r2SCAN on r2SCAN+rVV10 geometries gives a Si atom (in CH3Cl2Si; bonded to C and 2 Cl, and to Co of the surface) of reacted SiMeCl3 (split into CH3Cl2Si (on Co and Si) and Cl (on Co and Si)) on Si-terminated bare CoSi₂(111) surface (outermost trilayer Si-Co-Si) (coverage 0.91 × 10¹⁴ cm⁻²) (remark: other products may be lower) an atoms-in-molecules (AIM) charge on Si in the ground state of 1.96 e, a Bader charge on Si in the core-hole state, including the charge of the hole of 1.12 e and a Bader electrons gained by the adsorbate upon core-hole creation (overestimates the charge transfer) of 1.04.

r2SCAN on HSE06 geometries predicts that lithium at the zinc position in monoclinic InGaZnO₄ [P2/m, no. 10] (Ga and Zn ordered in rows, charge +1, spin 1, about C1 symmetry, nucleus: O with 1 Ga at 1.91 Å, 1 Li at 1.97 Å and 1 Zn at 2.03 Å, with the most spin, mean of 2 alike) (remark: in a test radical the isotropic part was over 25% off the all-electron value) has a ¹⁷O isotropic hyperfine coupling constant of -42.1 MHz and a ¹⁷O dipolar hyperfine coupling T (A∥ = a_iso + 2T) of -51.3 MHz.

DFT (r2SCAN) gives a Ga atom (bonded to 4 O; 3.06 Å from the defect) at interstitial H (charge +1; as a hydroxyl; nearest metals Zn at 2.2 Å, Ga at 2.5 Å, Ga at 2.8 Å, Zn at 2.8 Å and In at 3.0 Å) in a-InGaZnO (In:Ga:Zn = 3:1:2) (remark: not checked against measurements; a learned potential made the glass; without the cell's charged background, about 0.2 eV higher per unit of positive charge; with the core hole its sign may differ) a Ga 1s BE shift (initial state only) vs. mean Ga BE of the defect-free film of -0.02 eV and an initial-state contribution to the Ga 1s binding energy shift, referenced to the same atom with no defect present of -0.07 eV.

LDA on r2SCAN+rVV10 geometries predicts that an isolated slab with 6 metal-atom layers built from bulk non-polar Pbcn Hf₀.₅Zr₀.₅O₂ in the (010) orientation (indices defined for lattice constants 4.9, 5.7, 5.2 Å, hafnium and zirconium occupying alternate planes, double-sided adsorption with 1 H₂O per side in a 26 Å² cell) (remark: the same calculation in r2SCAN+rVV10 missed its lab check; it may have no barrier to the lower form; only metastable) has a surface energy per unit area (mean of both faces, relative to the crystal and free H2O at 0 K) of 0.5 J/m^2 and a total-energy change on adsorption per H₂O added to the pristine slab (negative if stabilizing) of -1.608 eV.

transition-state theory on optB88-vdW//r2SCAN+rVV10 gives the reaction GaCl3 → GaCl2* + Cl* on amorphous Al₂O₃ with 7.2 OH/nm² (lateral cell area 1.11 nm², under 10 Pa of gas) (remark: r2SCAN+rVV10 missed its lab check on sticking probabilities; a higher saddle may lie on the way; includes a surface proton's move; one patch of a glass that a learned potential made; other bonds change too; the slab has a lower form) a common logarithm of the forward reaction rate coefficient (per second, from the adsorbed state) at 250 °C of 8.0.

DFT (LDA) predicts that GaN (wurtzite), Lu content 16.7% of cation sites ((0001) film, equibiaxial strain +2%, one SQS realization, cell contents Ga₄₀Lu₈N₄₈) (remark: not checked against measurements) has an open-circuit LA velocity along c, v_L^D of 6.44 km s⁻¹.

hybrid DFT (HSE06) predicts that a gallium-site vacancy next to oxygen at the nitrogen position in wurtzite GaN [P6₃mc, no. 186] (charge 0, spin 1, about Cs symmetry, nucleus: N with 3 Ga at 1.87 to 1.88 Å, 3.44 Å from the atom with the most spin) (remark: the ground state is unsure) has a ¹⁴N principal hyperfine coupling constant (smallest in magnitude) of 5.36 MHz, a ¹⁴N HFC principal value A_ii (second largest in magnitude) of 5.80 MHz, a largest-magnitude principal value of the ¹⁴N hyperfine tensor of 14.5 MHz and a core-polarization contribution to the ¹⁴N isotropic hyperfine coupling constant of -3.10 MHz.

B3LYP-D4/C-PCM gives the second transition state in the aqueous cleavage of the B-O bond of B(OH)2-OSi(OH)3 (a cluster model of borosilicate glass) by water (helped by H2SO4) (3 further explicit waters, etchant at 1 mol/L, its parts already together, associative path; at this point: 2 H transfers) a B–O(leaving group) distance of 1.556 Å and a magnitude of the imaginary frequency ν‡ of 462 1/cm.

ωB97M-V//ωB97X-D3(BJ) gives the gas-phase dissociation Nb(NtBu)(NEt2)2⁻ → Nb(NtBu)(NEt2) + NEt2⁻ (remark: not checked against measurements; a ground state's spin is unsure) a dissociation energy at 0 K of 3.78 eV.

HSE06 ΔSCF on r2SCAN+rVV10 geometries predicts that an O atom (in a molecule with no bond to the surface; bonded to H and C; donating an H bond to N) of intact adsorbed HCOOH on amorphous Si₃N₄ slab terminated by NH₂ (4.3 nm⁻²) and NH (4.3 nm⁻²) (coverage 0.86 × 10¹⁴ cm⁻²) (remark: not checked against measurements; one small patch, and a learned potential made the glass; the surface is metastable, as it has a lower form) has an O 1s core-level shift with respect to the O atom bound to H and C in gaseous HCOOH of -3.73 eV.

HSE06 on r2SCAN+rVV10 geometries predicts that P42/nmc tetragonal Hf₀.₅Zr₀.₅O₂, Sr on 6.25% of cation sites, compensating O vacancies on 3.12% of O sites (fully relaxed Hf₁₅Zr₁₅Sr₂O₆₂ supercell, one special quasi-random structure) (remark: not checked against measurements; the tetragonal cell is distorted, and is tetragonal only on average) has a calculated band-gap energy (counting any defect levels) of 5.6 eV.

binary-encounter-Bethe (BEB) theory on Hartree-Fock orbitals with an ωB97M-V threshold predicts that gaseous Si(NEtMe)(OMe)2 (name: (ethylmethylamido)dimethoxosilicon) (remark: not checked against measurements) has an electron-impact TICS at 50 eV of 19.5 Å², an electron-impact TICS at 70 eV of 21.1 Å², an electron-impact TICS at 100 eV of 20.9 Å², an electron-impact TICS at 200 eV of 16.9 Å², an electron-impact TICS at 500 eV of 10.1 Å² and an electron-impact TICS at 1000 eV of 6.14 Å².

PBEsol on HSE06 geometries predicts that Ti on Si's site in diamond cubic Si [Fd-3m] (charge -1, spin 1/2, about D2d symmetry, nucleus: Si with 4 Si at 2.36 Å, 6.66 Å from the atom with the most spin, mean of 8 alike) (remark: sensitive to the k-mesh; rough, as it's sensitive to the k-mesh; the isotropic part lacks core polarization) has an isotropic hyperfine constant a(²⁹Si) of -8.59 MHz and an axial component b of the ²⁹Si hyperfine tensor (A∥ = a + 2b) of -0.07 MHz.

hybrid DFT (HSE06) gives nitrogen at the oxygen position next to carbon at the oxygen position in alpha-quartz SiO₂ (charge 0, spin 1/2, about C1 symmetry, nucleus: O with 2 Si at 1.61 to 1.62 Å, 2.81 Å from the atom with the most spin) a p contribution to the site's PAW-sphere spin magnetisation of 0.010 electrons.

r2SCAN+rVV10 predicts that the reaction BH3(g) → BH2* + H* (dissociative adsorption; BH2 goes to the Ge atom and H to the Si atom) at two bonded surface atoms (bare Si and bare Ge) on otherwise H-covered Si(110) (1.25 nm² cell) (remark: this method missed its lab check on barriers) has an activation energy from the adsorbed state of 0.07 eV, an energy of the transition state above the separated reactants of -1.57 eV and an activation energy of the reverse reaction of 0.31 eV.

r2SCAN-D4/SMD//B3LYP-D4 with no outer waters predicts that the aqueous conversion of [Y(HO2)3(H2O)3] (roughly capped square antiprismatic, singlet, ligand bound by 3 O and 3 OH, protonated at coordinated O ×3) to [Y(HO2)3(H2O)3] (dodecahedral, singlet, ligand bound by 3 O and 2 OH, protonated at O and coordinated O ×2) (ligand, in any protonation state: peroxide) (remark: not checked against measurements) has a standard Gibbs energy difference (products − reactants) at 25 °C of 15.1 kJ/mol.

transition-state theory with Eckart tunneling on PW6B95-D3(BJ)//ωB97X-D3(BJ) gives the gas-phase ligand exchange GeCl4 + SiH2Cl2 → GeHCl3 + SiHCl3 (remark: not checked against measurements) a log10 k at 100 °C (high-pressure limit, k in cm³ molecule⁻¹ s⁻¹) of -36.9, a log10 k at 200 °C (high-pressure limit, k in cm³ molecule⁻¹ s⁻¹) of -32.2, a log10 k at 300 °C (high-pressure limit, k in cm³ molecule⁻¹ s⁻¹) of -29.2 and a log10 k at 400 °C (high-pressure limit, k in cm³ molecule⁻¹ s⁻¹) of -27.1.

DFT (LDA) predicts that perovskite-phase CaHfO₃ (film orientation: (001), biaxial strain: +3%, space group: P21/m, axes: pseudocubic with a ≤ b, single domain, fixed strain, 0 K) (remark: not checked against measurements) has a cross-plane relative permittivity ε_r from the D–E chord between ±1 MV/cm of 21.7, an electric-field-induced polarisation normal to the film plane at 1 MV/cm of 1.84 μC cm⁻² and a stored energy density at an out-of-plane field of 1 MV/cm of 0.92 J/cm³.

rev-vdW-DF2 gives atomic O adsorbed on Al-terminated θ-CuAl2(001) a closest O(ads)–Al(surf) contact of 1.84 Å.

r2SCAN+rVV10 gives Hf₀.₅Zr₀.₅O₂ (polar orthorhombic Pca2₁) doped with Sc on 6.25% of the cation sublattice and charge-balanced by vacancies on 1.56% of O sites ((111) film with ε_xx = ε_yy = +1% in the film plane, one quasirandom Hf₁₅Zr₁₅Sc₂O₆₃ supercell, monodomain, index 1 for the long axis, index 3 for the polarization direction relative to fluorite) (remark: not checked against measurements) a d33,eff of a clamped film along the film normal of -0.88 pm/V.

ωB97M-V//ωB97X-D3(BJ) predicts that the gas-phase dissociation CH2C≡CH⁺ → CHCCH⁺ + H (parent molecule: propargyl radical) (remark: not checked against measurements) has a dissociation energy at 0 K of 4.45 eV.

RPBE//rev-vdW-DF2 predicts that SiH₂I₂ adsorbed on Si-terminated t-WSi₂(112) (remark: the same calculation in rev-vdW-DF2 missed its lab check) has an adsorption energy (negative values indicate binding) of 0.18 eV and a formation energy (gas-phase references: HI, SiH₄, H₂) of -1.04 eV.

RPBE//rev-vdW-DF2 gives the reaction Mo((CH3)3CN)(NH2)* → Mo((CH3)3CN)(NH)* + H* on Mo/N-terminated β-Mo2N(001) (remark: this method puts whole depositions too far uphill; the program warned about an electronic state) a ΔE_rxn (species adsorbed separately) of 0.03 eV.

PBEsol ΔSCF on r2SCAN+rVV10 geometries gives a C atom (bonded to F and 2 C, and to Ru of the surface; C-F 1.38 Å, C-C 1.47 to 1.50 Å, C-surface Ru 2.15 Å) of intact adsorbed hexafluorobutadiene on adsorbate-free Ru(0001) (coverage 0.99 × 10¹⁴ cm⁻²) (remark: its lab check passed, but had no case like this) a C 1s core-level binding energy relative to E_F (calibrated against one experimental peak) of 285.67 eV.

DFT (LDA) gives a superlattice of alternating (001) layers of anatase TiO₂ and ZrO₂ (3 and 1 cation planes in turn, stress-free, space group P21, the ideal anatase cell's axes a ≤ b) (remark: not checked against measurements; the cell is polar, so this may be a frozen ferroelectric's response) a polarization estimated from nominal ionic charges of 1.9 μC cm⁻².

RPBE//r2SCAN+rVV10 predicts that the reaction NH2(surface) + 1/2 F2(g) → F(surface) + 1/2 N2(g) + H2(g) on AlN(10-10), with one NH2 on each top Al and one H on each top N, after replacing 1.1 NH2 per nm² by F (0.93 nm² cell) (remark: not checked against measurements) has a coverage-averaged reaction energy, 0 → this coverage of -3.44 eV.

DFT (r2SCAN) predicts that an isolated [100] wire in vacuum, 0.57 nm in diameter, of cubic Au [Fm3̄m, no. 225] (6 atoms/cell) has a fraction of bulk bonds broken in the ideal cut (bond cutoff 3.5 Å) of 50 % and a fraction of atoms with CN < CN_bulk in the ideal bulk-truncated structure of 100 %.

B2GP-PLYP-D3(BJ)//ωB97X-D3(BJ) gives the gas-phase dissociative ionization e⁻ + Pt(MeCp)Me3 → Pt(MeCp)Me2 + CH3⁺ + 2 e⁻ (remark: not checked against measurements) a thermodynamic threshold energy at 0 K of 12.08 eV.

r2SCAN+rVV10//rev-vdW-DF2 gives the reaction CHOH* → HCO* + H* on Si-terminated C49-TiSi2(021) (axes a < c < b) (remark: not checked against measurements) a ΔE_rxn (species adsorbed separately) of -0.71 eV.

DFT-PBEsol gives Hf₀.₅Zr₀.₅O₂ (polar orthorhombic Pca2₁) doped with Gd on 12.5% of the cation sublattice and charge-balanced by vacancies on 3.12% of O sites ((111) film with ε_xx = ε_yy = 0% in the film plane, one quasirandom Hf₁₄Zr₁₄Gd₄O₆₂ supercell, monodomain, index 1 for the long axis, index 3 for the polarization direction relative to fluorite) (remark: not checked against measurements) a C44 of 69 GPa, a C55 of 57 GPa and a C66 of 93 GPa.

r2SCAN-D4//ωB97X-D3(BJ) predicts that gaseous Nb(SH) (name: (sulfanyl)niobium) (remark: not checked against measurements; a ground state's spin is unsure) has an electron affinity (adiabatic) of 0.69 eV and a negative-ion vertical detachment energy of 0.71 eV.

scalar-relativistic MP2 gives the neon–titanium neutral-atom pair in isolation (collision: head-on, energy: CM frame, electronic state: lowest found) (remark: not checked against measurements) a distance of closest approach r_0 at E = 1 eV of 1.974 Å, a distance of closest approach r_0 at E = 3 eV of 1.648 Å, a distance of closest approach r_0 at E = 10 eV of 1.364 Å, a distance of closest approach r_0 at E = 30 eV of 1.107 Å, a distance of closest approach r_0 at E = 100 eV of 0.810 Å and a distance of closest approach r_0 at E = 300 eV of 0.589 Å.